DFT results

We ran PBEsol on ordered Ge0.5Si0.5O2 (P-421m) (+1% biaxial strain in the (001) plane) and found that its volume is 8.7 Å³/atom.